Simulation summary

We ran r2SCAN+rVV10 on CdCaNa2Sb2 (Pmc21, No. 26) and found that its incompressibility is 35 GPa.

When IrOs2CoRe4 (Amm2, No. 38) is calculated with DFT-r2SCAN, the incompressibility is 393 GPa.

When hexagonal Pd2As is calculated with r2SCAN+rVV10, the incompressibility is 162 GPa.

When fluorite-type NiSi2 is calculated with DFT-r2SCAN, the incompressibility is 163 GPa.

We ran DFT-r2SCAN on Ga4Ir4Ca (P4/mmm, No. 123) and found that its incompressibility is 176 GPa.

When SnNb2O6 (C2/c) is calculated with r2SCAN+rVV10, the incompressibility is 114 GPa.

We ran DFT-r2SCAN on RhOsS3 (R32) and found that its incompressibility is 162 GPa.

We ran DFT-r2SCAN on La3Mg4Cd4 (R-3m) and found that its incompressibility is 41 GPa.

When CaSi2CN2 (P21, No. 4) is calculated with DFT-r2SCAN, the incompressibility is 194 GPa.

When CuFeSrAs2 (I-4m2, No. 119) is calculated with DFT-r2SCAN, the incompressibility is 64 GPa.

When AcF3 (P63/m, No. 176) is calculated with r2SCAN+rVV10, the incompressibility is 46 GPa.

When WSr2BaO6 (R3, No. 146) is calculated with DFT-r2SCAN, the incompressibility is 108 GPa.

When ScIr3B2 (P6/mmm) is calculated with DFT-PBE, the incompressibility is 255 GPa.

We ran DFT-PBE on CoZrP (Pnma, No. 62) and found that its incompressibility is 196 GPa.

We ran DFT-r2SCAN on Re4CoOs3 (Amm2) and found that its incompressibility is 384 GPa.

When RuTi4Si3 (I4/mcm, No. 140) is calculated with DFT-r2SCAN, the incompressibility is 177 GPa.